DFT-r2SCAN gives Cu3Pb (R-3m) a formation energy per atom of 0.1 eV/atom.

AM05 predicts that La₃Ni₂N₆ (I4/mmm) (remark: not the ground state; doubtful: it includes the strain energy of another functional's geometry) has a formation energy per atom of -0.5 eV/atom.

DFT (LDA) predicts that Hg₃Zn₂S₂Te₃ (Imm2) has a formation energy per atom of -0.3 eV/atom.

DFT-PBEsol predicts that Mn₃Hg₃S₄Te₂ (P3m1) has a formation energy per atom of -0.2 eV/atom.

r2SCAN+D3(BJ)-ATM predicts that Ca₂YS₃ (P3̄m1) has a formation energy per atom of -2.5 eV/atom.

SevenNet-l3i5 (machine-learned potential) predicts that V₃Mo₂ (R3̄m) has a formation energy per atom of -0.1 eV/atom.

RPA@r2SCAN predicts that MoNi₃ (Pm3̄n) has a formation energy per atom of 0.0 eV/atom.

PET-OMAD-S (machine-learned potential) predicts that Ge2SiC (R3m) has a formation energy per atom of 0.4 eV/atom.

DFT-PBEsol gives ScYAsSb (R3m) a formation energy per atom of -1.3 eV/atom.

DFT-PBEsol gives TiMnPtIn (F4̄3m) (remark: doubtful) a formation energy per atom of -0.3 eV/atom.

DFT (LDA) predicts that PdCu4In (F-43m) (remark: doubtful: it includes the strain energy of another functional's geometry) has a formation energy per atom of -0.1 eV/atom.

r2SCAN+D3(BJ) predicts that Ge₃As₂Sb (C2/m) has a formation energy per atom of 0.0 eV/atom.

BLYP gives Ti₂Ta₂AgCu₅ (P4mm) (remark: doubtful: it includes the strain energy of another functional's geometry) a formation energy per atom of 0.1 eV/atom.

DFT-PBEsol predicts that Fe5Co2Pt2Ni (P4mm) has a formation energy per atom of -0.1 eV/atom.

DFT (LDA) gives Mg₂Ga (P6̄2c) (remark: doubtful: it includes the strain energy of another functional's geometry) a formation energy per atom of -0.1 eV/atom. Experiment gives it a formation enthalpy of -27.2 kJ/mol (derived from measured fusion and liquid mixing enthalpies, fusion and mixing calorimetry).

optB88-vdW gives La₃Se₂S (Immm) (remark: doubtful: it includes the strain energy of another functional's geometry) a formation energy per atom of -2.2 eV/atom.

DFT-r2SCAN gives SrRuO₃ (P6₃/mmc) a formation energy per atom of -2.0 eV/atom.

SCAN gives IrSn (R3̄m) (remark: doubtful: it includes the strain energy of another functional's geometry) a formation energy per atom of 0.2 eV/atom.

DFT-PBEsol predicts that CrRh₄RuAl₂ (P4/mmm) has a formation energy per atom of -0.4 eV/atom.

RPA@r2SCAN gives PbMg2O3 (Immm) a formation energy per atom of -2.3 eV/atom.

SevenNet-l3i5 (machine-learned potential) gives TaAg (P4/mmm) a formation energy per atom of 0.3 eV/atom.

DFT-r2SCAN predicts that Pb₃Zn₅S₆Se₂ (P3m1) has a formation energy per atom of -0.7 eV/atom.

DFT-PBEsol predicts that Co₂Ag₂CuIr (C2/m) has a formation energy per atom of 0.4 eV/atom.

MS-B86bl gives C₁₂H₈Br₂AuN₄ (P1̄) (remark: doubtful: it includes the strain energy of another functional's geometry) a formation energy per atom of 0.1 eV/atom.